Simulation summary

Ca₃RuO₆ in R3̄, N_O (site 2 of 2), 1 in 24
functional: DFT-r2SCAN
cell length a: 9.337 angstrom
c: 10.87 angstrom
average distance from the impurity site to its closest neighbour: 1.690 angstrom
ΔV_atom/V_atom: 0.359 %

platinum dinitride in Pa3̄, Ga_Pt, 1 in 16
functional: DFT-r2SCAN
cell length a: 4.822 angstrom
mean dopant-site bond length (CN = 6): 2.084 angstrom
ΔV_atom/V_atom: 0.123 %

IrAsTe in P2₁3, O_As, 1 in 8
functional: DFT-r2SCAN
cell length a: 6.180 angstrom
mean dopant-site bond length (CN = 4): 2.499 angstrom
ΔV_atom/V_atom: -1.175 %

Ag₂VAsO₆ in P1̄
functional: DFT-PBEsol
cell length a: 6.323 angstrom
lattice constant b: 6.405 angstrom
c: 7.191 angstrom